Crystal, System, Theory, Remark, "log10 kr (s⁻¹, ZPE-corrected, T = 125 °C)", "log10 kr (s⁻¹, ZPE-corrected, T = 400 °C)"
regular As-As bond near the Al2O3/As-terminated In0.5Ga0.5As(001) interface, "1.2 Å into the In0.5Ga0.5As from interface 1, the upper As-terminated (001) face of In0.5Ga0.5As against Al2O3, total charge 0, reaction: among the atoms of As-As + NH3, a step that breaks As-Al, O-Al and N-H and forms As-H", r2SCAN + transition-state theory with a kT/h prefactor, one path at one site in one model; a more direct path may be much lower; the products have a lower arrangement; not checked against measurements, 1.1, 6.1
"C adatom on the hollow site with a dangling bond and three Si back-bonds, near the SiO2 interface on polar 4H-SiC faces (model 3)", "0.5 Å into the amorphous SiO2 from interface 1, the Si face, (0001), of 4H-SiC against SiO2, total charge 0, reaction: C• + H2 → C-H + H", r2SCAN + transition-state theory with a kT/h prefactor, one path at one site in one model; the products have a lower arrangement; the same calculation in HSE06 missed its lab check, 9.0, 10.8
Ge-centred dangling bond with Si₂Ge back-bonds near the SiO2/Si0.25Ge0.75(001) interface with Si0.25Ge0.75 at its own relaxed lattice constant, "0.9 Å into the Si0.25Ge0.75 from interface 1, total charge 0, reaction: Ge-H + H′2 → Ge-H′ + HH′", HISS + transition-state theory with a kT/h prefactor, one path at one site in one model; the products have a lower arrangement; the same calculation in HSE06 missed its lab check, -17.8, -5.0
"Si DB backed by three O atoms near the Si0.75Ge0.25(001)/SiO2 interface, Si0.75Ge0.25 strained to Si", "3.6 Å into the amorphous SiO2 from interface 2, total charge 0, reaction: Si-H + NH3 → Si-NH2 + H2", r2SCAN + transition-state theory with a kT/h prefactor, one path at one site in one model; the products have a lower arrangement; not checked against measurements, -8.6, 0.4
a regular Al-Sn bond near the interface of amorphous Al2O3 on SnO(001), "0.7 Å into the SnO from interface 1, total charge 0, reaction: Al-Sn + HF → Al-F + H-Sn", r2SCAN+rVV10 + transition-state theory with a kT/h prefactor, "one path at one site in one model; may include a change elsewhere in the stack; more than one step, with one saddle converged; the end differs between HSE06 and r2SCAN; not checked against measurements", -7.3, 1.2
an As dangling bond (backed by two Ga) near the interface of Al2O3 on As-terminated GaAs(001), "0.7 Å into the GaAs from interface 1, the upper As-terminated (001) face of GaAs against Al2O3, total charge 0, reaction: among the atoms of As-H + H2O, a step that breaks As-H and O-H and forms As-As, Al-O and H-H", RPBE + transition-state theory with a kT/h prefactor, one path at one site in one model; a more direct path may be much lower; not checked against measurements, 1.4, 6.3
O vacancy adjacent to the Ge(001)/GeO2 interface in model 2, "1.5 Å into the Ge from interface 1, total charge 0, reaction: Ge-Ge + H2 → Ge-H + H-Ge", r2SCAN + transition-state theory with a kT/h prefactor, one path at one site in one model; the products have a lower arrangement; not checked against measurements, -2.3, 4.1
"Si3≡Si• dangling bond near the SiO2/Si(001) interface, model 3", "0.8 Å into the Si from interface 2, total charge 0, reaction: Si• + HCl → Si-Cl + H", LC-ωPBE + transition-state theory with a kT/h prefactor, "one path at one site in one model; the released atom ends up bonded, not free; may include a change elsewhere in the stack; not checked against measurements", 0.2, 5.6